## trigonal Pt2SiS6 (P-31m)
HSE06+D3 results
net moment: 0.00 μB per atom

## Nb2CN (R-3m)
r²SCAN results
net moment: 0.00 μB per atom